HSE gives trigonal Ga5InN6 (P3m1) (remark: doubtful: it includes the strain energy of another functional's geometry) an enthalpy of formation of -0.40 eV per atom. r²SCAN gives rhombohedral SrMgBr2 (R-3m) an enthalpy of formation of -1.50 eV per atom. LAK gives tetragonal ScNbO4 (I41/amd) (remark: doubtful: it includes the strain energy of another functional's geometry) an enthalpy of formation of -3.17 eV per atom. r²SCAN gives trigonal Mg2Y3Al (P-3m1) an enthalpy of formation of -0.26 eV per atom. DFT-LDA predicts that AuCuZnAl (P4mm) (remark: doubtful: it includes the strain energy of another functional's geometry) has an enthalpy of formation of -0.22 eV per atom. r²SCAN+rVV10 gives MgY3O (Pm-3m) an enthalpy of formation of -1.36 eV per atom. optB86b-vdW gives cubic Mn8N (Fm-3m) (remark: doubtful: it includes the strain energy of another functional's geometry) an enthalpy of formation of 0.38 eV per atom. GGA-PBEsol predicts that hexagonal KYPo2 (P63/mmc) has an enthalpy of formation of -1.13 eV per atom. DFT-LDA gives orthorhombic Sn6SSe3Te2 (Pmm2) (remark: doubtful: it includes the strain energy of another functional's geometry) an enthalpy of formation of -0.35 eV per atom. HSE gives monoclinic Ca6SeTeS4 (C2) an enthalpy of formation of -2.19 eV per atom. DFT-LDA gives orthorhombic NiAsSe (Pmn21) an enthalpy of formation of -0.31 eV per atom. PET-OMAD-S (machine-learned potential) predicts that tetragonal TaWGe (P4/nmm) has an enthalpy of formation of -0.10 eV per atom.